1. gas-phase electron-impact dissociative ionization e + GaCl2 → GaCl⁺ + Cl + 2e: ωB97M-V//ωB97X-D3(BJ) (remark: not checked against measurements) thermochemical threshold at 0 K 11.89 eV
2. hexagonal GaN, Ga antisite on the N site (Ga_N), net spin 1 μB at charge +3 and 2 μB at charge +2, in a metastable form at charge +2: DFT (r2SCAN) (remark: one charge is never the lowest (negative U); a lower electronic state was found; such energies were too low in their lab check) E_em for electron capture at q = +3 (vertical, if radiative) 0.58 eV, E_opt (vertical), hole photoionization to the valence band from charge +3 1.79 eV